Calculated properties

At the r2SCAN level, Rb2SrTa2O7 in I4/mmm shows a magnetic moment of 0.00 Bohr magnetons per atom.
According to r2SCAN with the coupling to phonons, LaPdSi3 in I4mm has an electronic specific heat coefficient γ calculated with r2SCAN of 4.06 mJ/(mol K²).